At the r2SCAN+rVV10 level, the reaction P-O + HBr → P-Br + H-O of one molecule with one P-O bond in phosphosilicate glass (PSG) with P:Si = 1:8 (Si32P4O74 model) (at one 1.55 Å bond picked as typical, with the attacked P bonded to 4 O, and the leaving O to 1 P and 1 Si at an angle of 152° to the bond, before the molecule comes) (remark: the glass is a bond-switching model) shows a QTAIM charge of the attacked P center of 3.78 e and a QTAIM charge of the leaving O atom of -1.61 e.